Calculated properties

Crystal & Space group & Case & Method & Remark & Result \\
\hline
interstitial H at the metastable form of the coincidence interface of C54 TiSi2(001) with N-terminated TiN(111) & - & solute coverage of one atom per 1.38 nm², surface unit cells matched 7:19, relative rotation 4.2°, -3.1% and -3.6% strain on TiN, a < b < c setting & RPBE & not checked against measurements; an idealized interface, with no sites tried inside the TiN; the clean interface may be only metastable & segregation energy from an interstitial site in bulk TiSi2 (negative if bound) (most stable site) -0.65 eV \\
niobium-doped 2H-WSe$_2$ (P63/mmc) at a doping level of 6.7×10²⁰ atoms/cm³ (4.17% W-site substitution) & - & bulk layered material, ordered neutral dopants, lattice constants fixed at pristine r2SCAN+rVV10 values, SOC neglected & TASK on r2SCAN+rVV10 geometries & not checked against measurements & energy of the conduction valley at 0.25 of the way from K to H relative to the band edge (undoped host) 0.096 eV; change on doping in the energy of the conduction valley at 0.25 of the way from K to H relative to the band edge 0.027 eV; depth of the valence valley at K below the valence band edge (undoped host) 0.222 eV; change on doping in the depth of the valence valley at K below the valence band edge -0.041 eV \\
H + W system (two neutral atoms in free space) & - & lowest state found, classical two-body scattering using the repulsive portion of V(R), COM collision energy & scalar-relativistic CCSD(T) & not checked against measurements; less sure, as one determinant describes the pair poorly & momentum-transfer cross section (at 300 eV) 0.579 Å²; momentum-transfer cross section (at 1000 eV) 0.225 Å²; momentum-transfer cross section (at 3000 eV) 0.0833 Å² \\
bare ruthenium(0001) & - & tetrakis(tert-butoxo)hafnium adsorbed on a full inhibitor layer of butylphosphonic acid (bound by BuPO3H2 → PC4H10O3* + ½ H2; 5.7 per nm²), 1.57 nm² of surface per supercell & optB88-vdW//r2SCAN+rVV10 & not checked against measurements; the reference layer relaxed to a lower form & molecular adsorption energy (negative if bound) -1.10 eV \\
PbZrO3 & Pbam & Al on Pb's site, on the 4h site with 8 O neighbours at a mean 2.73 Å & DD-RSH-CAM & - & distance from the Al atom to its nearest neighbour, O (charge +1) 1.81 Å; displacement of the Al atom from the lattice site (charge +1) 0.58 Å; distance from the Al atom to its nearest neighbour, O (charge -1) 1.87 Å; displacement of the Al atom from the lattice site (charge -1) 0.98 Å \\
gas-phase reaction La(NEtMe)3 + H2O → La(NEtMe)2(OH) + HNEtMe & - & - & ωB97M(2)//ωB97M-V & not checked against measurements; the saddle lies below the separated products; the reactants first form a complex; the barrier from the reactants' complex may be much higher & activation enthalpy at 298 K (one step, from separated reactants) -79.7 kJ/mol \\
gaseous GeH3(iBu) & - & name: isobutylgermane & binary-encounter-Bethe (BEB) theory on Hartree-Fock orbitals with an ωB97M-V threshold & not checked against measurements & total electron-impact ionization cross section at 100 eV 14.5 Å²; total electron-impact ionization cross section at 200 eV 11.2 Å²; total electron-impact ionization cross section at 500 eV 6.45 Å²; total electron-impact ionization cross section at 1000 eV 3.88 Å² \\
substitutional Si on Cu sites at the (101)[010] symmetric tilt grain boundary of θ-phase CuAl$_2$ & - & 1 solute atom per 0.92 nm² & r2SCAN & not checked against measurements; a lower structure of the clean boundary exists & segregation energy from a substitutional site in bulk CuAl2 (negative if bound) (most stable site) 0.08 eV \\
bare cobalt(0001) & - & reaction Hf(NMe2)4 → Hf(NMe2)3* + NMe2* (Hf(NMe2)4 = tetrakis(dimethylamido)hafnium) at a full inhibitor layer of butanethiol (bound by BuSH → C4H9S* + ½ H2; 6.1 per nm²), 1.47 nm² of surface per supercell & optB88-vdW//r2SCAN+rVV10 & not checked against measurements; a structure isn't fully relaxed; a surface atom is drawn up, over an unknown barrier; an inhibitor lifts off the surface, over an unknown barrier; from a constrained structure, not a true saddle; includes a rearrangement of the surface; the inhibitors move aside, over an unknown barrier & transition-state energy (relative to the separated reactants) 3.64 eV; activation barrier (from the adsorbed state) 4.33 eV \\
Dy-doped tetragonal (P42/nmc) ZrO$_2$ with Dy on 6.25% of cation sites and compensating vacancies on 1.56% of O sites & - & no applied stress, one SQS realization with cell contents Zr$_{30}$Dy$_2$O$_{63}$ & r2SCAN & the same calculation in r2SCAN+rVV10 missed its lab check & mean static permittivity (at fixed strain) 47.1; lowest principal static permittivity (at fixed strain) 20.7; middle principal static permittivity (at fixed strain) 58.6; highest principal static permittivity (at fixed strain) 61.9 \\
F-covered amorphous HfO$_2$ (6.7 F atoms/nm²) & - & etch step *HfF5 + HCl(g) → *HfF5-Cl + H (on 1 O) (HCl splitting its H-Cl bond), at a site where one Hf atom starts bonded to F at 1.89, F at 2.06, F at 2.09, F at 2.15, F at 2.16, O at 1.96 Å, 1.19 nm² cell & transition-state theory on ωB97M-V//r2SCAN+rVV10 & not checked against measurements; one patch of a glass that a learned potential made; one site of one small amorphous model; the surface is metastable, as it has a lower form & log10 of the rate of crossing the barrier in s⁻¹ (from the gas at 1 Torr, per free site, 25 °C) 2.1; log10 of the rate of crossing the barrier in s⁻¹ (from the gas at 1 Torr, per free site, 250 °C) 2.2; log10 of the rate of crossing the barrier in s⁻¹ (from the gas at 1 Torr, per free site, 600 °C) 2.3; log10 of the rate constant of crossing the barrier in s⁻¹ (from the adsorbed state, 25 °C) 6.1; log10 of the rate constant of crossing the barrier in s⁻¹ (from the adsorbed state, 250 °C) 8.4; log10 of the rate constant of crossing the barrier in s⁻¹ (from the adsorbed state, 600 °C) 9.6 \\
the reaction H2* + Br* → HBr* + H* on Si-terminated Mo3Si(110) & - & - & RPBE//rev-vdW-DF2 & the top lies below the separated reactants or products & activation barrier from the separately adsorbed reactants 1.12 eV \\